1. hexagonal ZrCoIn [P6̄2m]: r2SCAN electrons per atom (filled shells, Zr 4d) 3.1, band centre from the Fermi level (filled shells, Zr 4d) -1.90 eV, electrons per atom (filled shells, Co 3d) 7.8, band centre from the Fermi level (filled shells, Co 3d) -1.78 eV, electrons per atom (filled shells, In 5s) 1.1, band centre from the Fermi level (filled shells, In 5s) -6.17 eV
2. monoclinic C₉H₁₄N₂O₂ [P2₁]: r²SCAN+rVV10 electrons per atom (filled shells, C 2p) 2.7, band centre from the valence band top (filled shells, C 2p) -4.94 eV, electrons per atom (filled shells, H 1s) 0.7, band centre from the valence band top (filled shells, H 1s) -5.10 eV, electrons per atom (filled shells, O 2p) 4.7, band centre from the valence band top (filled shells, O 2p) -2.80 eV
3. tetragonal Rb₂ReBr₂Cl₄ [I4/mmm]: r²SCAN+rVV10 electrons per atom (filled shells, Cl 3p) 5.5, band centre from the valence band top (filled shells, Cl 3p) -2.84 eV
4. cubic LaPt₄In [F4̄3m]: r2SCAN electrons per atom (filled shells, La 5d) 2.3, band centre from the Fermi level (filled shells, La 5d) -3.67 eV, electrons per atom (filled shells, La 4f) 0.3, band centre from the Fermi level (filled shells, La 4f) -2.29 eV, electrons per atom (filled shells, Pt 5d) 8.9, band centre from the Fermi level (filled shells, Pt 5d) -3.42 eV